| formula | case | method | remark | log10 of the uptake rate ratio, Ru(0001) versus hydroxyl-terminated Si3N4, 150 °C | log10 of the uptake rate ratio, Ru(0001) versus hydroxyl-terminated Si3N4, 250 °C | log10 of the uptake rate ratio, Ru(0001) versus hydroxyl-terminated Si3N4, 350 °C |
|---|---|---|---|---|---|---|
| clean Ru(0001) slab versus a β-Si3N4(0001) slab with mixed termination (6.0 OH + 6.0 NH per nm²) | initial uptake of dicarbonyl(cyclopentadienyl)(ethyl)ruthenium with no inhibitor, at 10 Pa precursor | transition-state theory on rev-vdW-DF2//r²SCAN+rVV10 (no better than guessing on published processes) | this method missed its lab check on sticking probabilities; first steps on ideal surfaces, not a film's selectivity; the slab has a lower form; this approach missed its lab check on selectivity; uptake on Ru(0001) may be too high | 13.2 | 11.7 | 10.6 |